DFT results

Task: estimate the PBEsol result for RbTaF3 [Pm-3m] (-2.25% (001) biaxial strain).
Answer: average volume per atom 15.4 Å³/atom